First-principles data

r2SCAN predicts that an O atom (bonded to 3 In and 1 Ga; 3.03 Å from the defect) at an O vacancy (charge +2; the missing O was bonded to 3 In and 1 Ga; nearest metals In at 2.4 Å, In at 2.6 Å, Ga at 2.7 Å, In at 3.0 Å and Zn at 3.6 Å) in amorphous InGaZnO4 with a low mass density of 4.75 g cm⁻³ (remark: such values missed their lab check; a learned potential made the glass; the structure isn't a minimum in HSE06; includes a lasting rearrangement of the glass; the sign means little, as η is near 1) has a quadrupole coupling C_Q of ¹⁷O of -2.94 MHz and a field-gradient asymmetry η of 0.92.